Calculated properties

Within HSE06 (partly with r2SCAN force constants) + T-matrix, Ce on Al's site in wurtzite AlN in P63mc (charge +1) (remark: not checked against measurements; the defect's scattering is probably a little low; a weak resonance can come from the cell's size) is found to have a resonant frequency of phonon–defect scattering of 2.8 THz.